HfZr4Ru (C2/m) / DFT (r2SCAN) / E_f: -0.2 eV per atom
Ba3RhAg2 (Pnma) / DFT (r2SCAN) / E_f: -0.2 eV per atom